Crystal & System & Theory & Remark & Reaction energy of the ligand's uptake [eV] \\
\hline
m-ZrO$_{2}$($\bar{1}$11) fluorinated to 18.0 F per nm² & reaction Zr(py)* + pyridine(g) → Zr(py)2* (py = pyridine) at a top Zr atom (originally bonded to 6 F; already out on the surface, 6.4 Å from its lattice site), for a reconstructed variant of the surface, lateral cell area 1.33 nm² & HSE06-D3(BJ)//r2SCAN+rVV10 & not checked against measurements; crowded by its periodic images; includes a rearrangement of the surface; the surface has many rebuilt forms, and lower ones may exist; the surface is metastable, as it has a lower form & -1.70 \\
6-coordinate surface site on α-AlF$_{3}$(01$\bar{1}$2) & reaction AlH* + F* + H2(g) → AlH2* + HF(g) at a top Al atom (originally bonded to 6 F), simulation cell with a 1.92 nm² cross-section parallel to the surface & ωB97M-V//r2SCAN+rVV10 & not checked against measurements & 2.26 \\